{"formula": "Zr2Sc2InGa", "sg": "P-6m2", "xc": "r²SCAN", "remark": "doubtful: it includes the strain energy of another functional's geometry", "enthalpy of mixing ΔH_mix from the P-6m2 end members Sc4InGa and Zr4InGa [meV atom⁻¹]": 103.9}